Computed values

According to DFT (PBEsol), Ge3SSeTe [P3m1] has a unit-cell parameter a of 3.952 angstrom and a length of lattice vector c of 9.862 angstrom.